Task: estimate the transition-state theory on r2SCAN+rVV10 result for the reaction MeSO3H → O3SMe* + H* (by O-H scission, opening one of the surface's Si-O bonds; MeSO3H = methanesulfonic acid) on methylated amorphous SiO2 (a model of SiOCH), with 2.8 Si-CH3 and 1.4 OH per nm² (1.45 nm² cell, gas at 10 Pa) (remark: this method missed its lab check on sticking probabilities; one patch of a glass that a learned potential made; the product can fall back, so it assumes a further step that takes 1 s; the slab may have a lower form; with estimated vibrations).
Answer: log10 of the net rate per site in s⁻¹ at 150 °C, ignoring competing reactions -19.2, log10 of the net rate per site in s⁻¹ at 250 °C, ignoring competing reactions -18.3, log10 of the net rate per site in s⁻¹ at 350 °C, ignoring competing reactions -17.7 and log10 of the net rate per site in s⁻¹ at 450 °C, ignoring competing reactions -17.2

Q: What does transition-state theory on optB88-vdW//r2SCAN+rVV10 give for the reaction MoOCl4 → MoOCl3* + Cl* at a full inhibitor layer of trimethoxy(propyl)silane (bound by Si(nPr)(OMe)3 → SiC5H13O2* + CH2O* + ½ H2; 2.0 per nm²), less one molecule per cell, on bare W(110) (1.48 nm² cell, gas at 10 Pa) (remark: not checked against measurements; an unconfirmed saddle; other bonds change too; the product can fall back, so it assumes a further step that takes 1 s; the reference layer relaxed to a lower form; with estimated vibrations)?
A: The log10 of the net rate per site in s⁻¹ at 250 °C, ignoring competing reactions is 3.8, the log10 of the net rate per site in s⁻¹ at 400 °C, ignoring competing reactions is 3.1 and the log10 of the net rate per site in s⁻¹ at 550 °C, ignoring competing reactions is 2.6.

Task: estimate the transition-state theory on r2SCAN+rVV10 result for the reaction [C4H8O]* + Mo(PhEt)2 → [C4H8O]Mo(PhEt)* + PhEt (Mo(PhEt)2 = bis(ethylbenzene)molybdenum) at a full inhibitor layer of butanal (bound by butanal → C4H8O*; 0.9 per nm²) on a-Si3N4 with an areal density of 4.3 per nm² for NH2 and 4.3 per nm² for NH (1.16 nm² surface unit cell, gas-phase pressure of 10 Pa) (remark: not checked against measurements; crowded by its periodic images; from a constrained structure, not a true saddle; its edge-sharing tetrahedra may be unusually reactive; one patch of a glass that a learned potential made; the slab has a lower form; with estimated vibrations).
Answer: log10 of the net rate per site in s⁻¹ at 150 °C, ignoring competing reactions -17.1, log10 of the net rate per site in s⁻¹ at 250 °C, ignoring competing reactions -14.4 and log10 of the net rate per site in s⁻¹ at 350 °C, ignoring competing reactions -12.6

Q: What does transition-state theory on HSE06-D3(BJ)//r2SCAN+rVV10 give for the reaction [C5H7O2]* + AlMe2(OiPr) → Me* + [C5H7O2]AlMe(OiPr)* (AlMe2(OiPr) = isopropoxodimethylaluminium) at a full inhibitor layer of acetylacetone (enol) (bound by Hacac + OH* → C5H7O2* + H2O; 3.6 per nm²) on amorphous Al2O3 with 7.2×10¹⁴ OH/cm² (1.11 nm² surface unit cell, gas-phase pressure of 10 Pa) (remark: not checked against measurements; a higher saddle may lie on the way; a product has no bond to the surface, and might desorb; an unconfirmed saddle; one patch of a glass that a learned potential made; the slab has a lower form; with estimated vibrations)?
A: The log10 of the net rate per site in s⁻¹ at 150 °C, ignoring competing reactions is -15.7, the log10 of the net rate per site in s⁻¹ at 250 °C, ignoring competing reactions is -12.6 and the log10 of the net rate per site in s⁻¹ at 350 °C, ignoring competing reactions is -11.3.

Q: What does transition-state theory on r2SCAN+rVV10 give for the reaction [C5H14NSi]* + Hf(OiPr)4 → OiPr* + [C5H14NSi]Hf(OiPr)3* (Hf(OiPr)4 = tetraisopropoxohafnium) at a full inhibitor layer of (dimethylamino)trimethylsilane (bound by SiMe3(NMe2) → SiC5H14N* + ½ H2; 1.9 per nm²) on clean Ru(0001) surface (1.57 nm² surface unit cell, gas-phase pressure of 10 Pa) (remark: not checked against measurements; an unconfirmed saddle; the product can fall back, so it assumes a further step that takes 1 s; with estimated vibrations)?
A: The log10 of the net rate per site in s⁻¹ at 150 °C, ignoring competing reactions is -19.9, the log10 of the net rate per site in s⁻¹ at 250 °C, ignoring competing reactions is -19.4 and the log10 of the net rate per site in s⁻¹ at 350 °C, ignoring competing reactions is -19.0.